DFT results

non-crystalline In–Ga–Zn oxide with [In]:[Ga]:[Zn] = 3:1:2, Ga atom (bonded to 4 O; 2.82 Å from the defect) at interstitial H (charge -1; as a hydroxyl; nearest metals Zn at 2.3 Å, Ga at 2.4 Å, Zn at 2.7 Å, In at 2.8 Å and Ga at 2.8 Å) / r²SCAN (remark: not checked against measurements; a learned potential made the glass; it may ionize in a larger cell; metals trap two of the electrons, and in HSE06 such forms are almost never as stable as charge +1; includes a lasting rearrangement of the glass; without the cell's charged background, about 0.2 eV higher per unit of positive charge; with the core hole its sign may differ) / Ga 1s BE shift (initial state only) vs. mean Ga BE of the defect-free film 0.29 eV / initial-state ΔBE(Ga 1s) vs. the same atom without the defect 0.17 eV
(111) face of silicon capped with chlorine atoms, reaction GeH4(g) + Cl* → H* + GeH3Cl(g) (exchange with a surface group; the two bonds swap partners) at a surface Si atom, cell cross-section 1.15 nm² parallel to the surface / HSE06-D3(BJ)//r2SCAN+rVV10 (remark: not checked against measurements) / activation barrier from the adsorbed state 2.13 eV / apparent activation energy (TS relative to the separated reactants) 1.94 eV / ΔE‡_rev (adsorbed products) 2.03 eV / maximum uphill energy along the full pathway through desorption, from any state to any later one 2.13 eV
the gas-phase reaction RhCp(chd) → RhCp + chd, chd: 1,3-cyclohexadiene / r2SCAN-D4//PBE0-D3(BJ) (remark: not checked against measurements) / DH_298 (bond dissociation enthalpy) 349.3 kJ mol⁻¹
reaction MoBr₄(g) + 8 SiH₂Cl₂(g) → MoSi₂(s) + 4 SiCl₄(g) + 2 SiBr₂(g) + 8 H₂(g) / optB88-vdW//rev-vdW-DF2 (remark: this method missed its lab check, putting depositions too far uphill) / reaction energy from total electronic energies -0.62 eV / reaction Gibbs energy at 200 °C with all gaseous species at partial pressures of 1 bar -2.96 eV / reaction Gibbs energy at 300 °C with all gaseous species at partial pressures of 1 bar -3.36 eV / reaction Gibbs energy at 400 °C with all gaseous species at partial pressures of 1 bar -3.78 eV